clean Ru(0001), surface Ru atom (bonded to 9 Ru, and to C of the adsorbate; 0.1 Å above the adsorbate-free surface's top heavy atom; one of 2 alike) beside reacted GaEt3 (split into C2H5Ga (on Ru) and 2 × C2H5 (on Ru)), adsorption density 0.99 nm⁻² by r²SCAN+rVV10 (remark: other products may be lower) => shortest bond length Ru-Ru 2.59 Å, longest bond length Ru-Ru 2.76 Å, bond length Ru-C (to the adsorbate) 2.18 Å